The (001) surface plane of CrIr$_2$ (space group Cmcm, #63) (8.5 Å thick film) was studied in r2SCAN, where its WF equals 5.24 eV.
Within r2SCAN, a (11-20) film of Ir2CoAl (about 8 Å thick, with Zn for the outermost Al) (remark: doubtful) is found to have a WF of 4.66 eV.
Within N12-SX, the (0001) surface of TiZn3 (space group P63/mmc) (4.3 Å film) is found to have a WF of 4.35 eV.
The (10-11) surface of WPd4 (space group R-3m) (4.8 Å film) was studied in HSE12s, where its WF equals 4.74 eV.
Within PBEsol, the (10$\bar{1}$0) surface plane of Zr$_3$MnAl$_3$Si$_2$ (space group P$\bar{6}$2m, #189) (5.7 Å thick film) is found to have a WF of 3.66 eV.
Within BEEF-vdW, the (100) surface plane of B$_2$NP (space group P$\bar{4}$m2, #115) (4.3 Å thick film) is found to have a WF of 5.91 eV.
The (001) surface plane of Y$_3$AlSe$_2$ (space group Immm, #71) (12.7 Å thick film) was studied in LDA, where its WF equals 3.09 eV.
Within PBEsol, the (010) surface plane of TiMo (space group Pmmn, #59) (4.4 Å thick film) is found to have a WF of 4.49 eV.
The (10-10) surface of PtAg5 (space group P-62m) (8.5 Å film) was studied in HSE06 (remark: doubtful), where its WF equals 4.07 eV.
Within HSE12s, the (010) surface plane of CaNi$_2$In$_2$ (space group C2/m, #12) (7.9 Å thick film) is found to have a WF of 3.74 eV.
Within r2SCAN+SOC, the (110) surface of MnRhTe (space group F-43m) (6.4 Å film) is found to have a WF of 4.43 eV.
The (10$\bar{1}$0) surface plane of Sc$_4$Au$_3$Sn (space group R$\bar{3}$m, #166) (5.6 Å thick film) was studied in PBEsol, where its WF equals 3.84 eV.